Simulation summary

When Heusler TiCo<sub>2</sub>Ga ((001) in-plane biaxial strain of +1.5%) is calculated with LDA, the net spin moment is 0.1 μ_B/atom. In the lab, unstrained TiCo2Ga (Fm-3m) shows a saturation moment per atom of 0.188 μB (at 4.2 or 5 K).
We ran HLE17 on Hf2FeCu [Fm-3m] and found that its net spin moment is 0.1 μ_B/atom.
We ran PBEsol on V<sub>6</sub>Mn<sub>4</sub>CoPd [I4/mmm] and found that its net spin moment is 0.1 μ_B/atom.
When ZrV<sub>2</sub>S<sub>4</sub>Se<sub>2</sub> [P-3m1] (-2.25% biaxial strain in (0001), no Poisson relaxation) is calculated with HISS, the net spin moment is 0.2 μ_B/atom.